First-principles data

Task: estimate the r2SCAN meta-GGA result for Au5Ca6Ge [Cmmm, orthorhombic].
Answer: NN Ca–Ge separation 3.10 Å and NN Ca–Au separation 3.12 Å

Task: estimate the r2SCAN meta-GGA result for Cu4Ga4Sc3 [Immm, orthorhombic].
Answer: NN Cu–Ga separation 2.43 Å and NN Sc–Ga separation 2.87 Å

Q: What does r2SCAN meta-GGA give for BaGePt3Sb [Cmcm, orthorhombic]?
A: The NN Pt–Ge separation is 2.37 Å, the NN Pt–Sb separation is 2.56 Å and the NN Ba–Pt separation is 3.32 Å.

Task: estimate the r2SCAN meta-GGA result for Au5BiGe [P4/mmm, tetragonal].
Answer: minimum Au–Au interatomic distance 2.89 Å, NN Au–Ge separation 2.89 Å and NN Au–Bi separation 3.00 Å

Q: What does r2SCAN meta-GGA give for ScMg3Pd6 [P21/m]?
A: The NN Mg–Pd separation is 2.65 Å and the NN Sc–Pd separation is 2.69 Å.

Task: estimate the r2SCAN+rVV10 result for Li2BiNpTe4 [P2/m].
Answer: NN Li–Te separation 3.03 Å, NN Bi–Te separation 3.14 Å and NN Np–Te separation 3.15 Å

Q: What does r2SCAN+rVV10 give for Cr2HgO7 [P32, trigonal]?
A: The NN Cr–O separation is 1.58 Å and the NN Hg–O separation is 2.03 Å.

Q: What does r2SCAN meta-GGA give for CaSiSr [P-62m, hexagonal]?
A: The NN Ca–Si separation is 3.05 Å and the NN Sr–Si separation is 3.38 Å.

Q: What does r2SCAN+U give for Cl8MnPuTl2 [P-1, triclinic]?
A: The NN Mn–Cl separation is 2.43 Å, the NN Pu–Cl separation is 2.57 Å and the NN Tl–Cl separation is 3.05 Å.

Q: What does r2SCAN+rVV10 give for LaRb3Sc2Se6 [C2/m, monoclinic]?
A: The NN Sc–Se separation is 2.76 Å, the NN La–Se separation is 2.98 Å and the NN Rb–Se separation is 3.30 Å.

Task: estimate the r2SCAN meta-GGA result for beta-AlH3.
Answer: NN Al–H separation 1.71 Å

Task: estimate the r2SCAN meta-GGA result for Lu2Pd2Pb [P4/mbm].
Answer: minimum Pd–Pd interatomic distance 2.78 Å, NN Lu–Pd separation 2.86 Å and NN Pd–Pb separation 3.06 Å

Task: estimate the r2SCAN meta-GGA result for Bi3Pd8Te [Cm, monoclinic].
Answer: NN Pd–Te separation 2.58 Å, NN Pd–Bi separation 2.75 Å and minimum Pd–Pd interatomic distance 2.77 Å

Task: estimate the r2SCAN+rVV10 result for Rb3Fe2S4 [Pnma].
Answer: NN Fe–S separation 2.27 Å and NN Rb–S separation 3.22 Å

Q: What does r2SCAN meta-GGA give for CrSi3Ta4 [I4/mcm, tetragonal]?
A: The minimum Cr–Cr interatomic distance is 2.46 Å, the minimum Si–Si interatomic distance is 2.46 Å, the NN Cr–Si separation is 2.53 Å and the NN Ta–Si separation is 2.61 Å.

Task: estimate the r2SCAN+rVV10 result for ClGdI2 [C2/m, monoclinic].
Answer: NN Gd–Cl separation 2.68 Å and NN Gd–I separation 3.05 Å

Task: estimate the r2SCAN+rVV10 result for Rb4AgBr5 [I4].
Answer: NN Ag–Br separation 2.78 Å and NN Rb–Br separation 3.27 Å

Task: estimate the r2SCAN+rVV10 result for Br8GeIn6 [R-3, rhombohedral].
Answer: NN Ge–Br separation 2.79 Å and NN In–Br separation 3.02 Å

Task: estimate the r2SCAN meta-GGA result for CeCs3O6Sr2 [C2/m, monoclinic].
Answer: NN Ce–O separation 2.26 Å, NN Sr–O separation 2.57 Å and NN Cs–O separation 3.01 Å

Task: estimate the r2SCAN meta-GGA result for Mg8In3Ga2 [Cmmm].
Answer: NN Mg–Ga separation 2.72 Å and NN Mg–In separation 2.99 Å

Task: estimate the r2SCAN meta-GGA result for BiO6RuSc [P-31c, trigonal].
Answer: NN Ru–O separation 1.94 Å, NN Sc–O separation 2.08 Å and NN Bi–O separation 2.27 Å

Q: What does r2SCAN meta-GGA give for AmMo2O8Tl [P4/nnc, tetragonal]?
A: The NN Mo–O separation is 1.77 Å, the NN Am–O separation is 2.44 Å and the NN Tl–O separation is 3.04 Å.

Q: What does r2SCAN+U give for La3O8PuRb3 [R-3m, rhombohedral]?
A: The NN Pu–O separation is 2.27 Å, the NN La–O separation is 2.43 Å and the NN Rb–O separation is 3.00 Å.

Q: What does r2SCAN meta-GGA give for Ge7Rh12Y2 [P-6, hexagonal]?
A: The NN Rh–Ge separation is 2.36 Å and the NN Y–Ge separation is 3.10 Å.

Task: estimate the r2SCAN meta-GGA result for FInO4Se [C2/m, monoclinic].
Answer: NN Se–O separation 1.63 Å and NN In–F separation 2.10 Å

Task: estimate the r2SCAN+U result for CeO8P2Yb [C2, monoclinic].
Answer: NN P–O separation 1.53 Å, NN Yb–O separation 2.33 Å and NN Ce–O separation 2.44 Å

Task: estimate the r2SCAN meta-GGA result for Ba3IrNaO9Ru [P63mc, hexagonal].
Answer: NN Ru–O separation 1.85 Å, NN Ir–O separation 1.87 Å, NN Na–O separation 2.22 Å and NN Ba–O separation 2.93 Å

Task: estimate the r2SCAN+rVV10 result for Np3S8Tl3U [R-3m, rhombohedral].
Answer: NN U–S separation 2.73 Å, NN Np–S separation 2.79 Å and NN Tl–S separation 3.23 Å

Q: What does r2SCAN meta-GGA give for AgCuS3Ti [P21/m, monoclinic]?
A: The NN Cu–S separation is 2.24 Å, the NN Ti–S separation is 2.37 Å and the NN Ag–S separation is 2.70 Å.

Q: What does r2SCAN meta-GGA give for Al10Ru2U [Cmcm, orthorhombic]?
A: The NN Ru–Al separation is 2.56 Å, the minimum Al–Al interatomic distance is 2.63 Å and the NN U–Al separation is 3.15 Å.

Q: What does r2SCAN meta-GGA give for Cl6LaLi2Na [R3, rhombohedral]?
A: The NN Li–Cl separation is 2.50 Å, the NN Na–Cl separation is 2.77 Å and the NN La–Cl separation is 2.79 Å.

Task: estimate the r2SCAN meta-GGA result for Ti3Ga2Al3 [Pmmm].
Answer: NN Ti–Al separation 2.70 Å, NN Ga–Al separation 2.73 Å and NN Ti–Ga separation 2.78 Å